DFT-r2SCAN predicts that SrMnSiO5 (space group P-1, triclinic) has a bulk modulus of 110 GPa.

DFT-r2SCAN gives RbTi4GeO2Te2 (space group P4/mmm, tetragonal) a bulk modulus of 69 GPa.

DFT-r2SCAN predicts that Sr6CdZr(BO3)6 (space group R-3, rhombohedral) has a bulk modulus of 77 GPa.

DFT-r2SCAN gives MoGe2 (space group Fddd, orthorhombic) a bulk modulus of 144 GPa.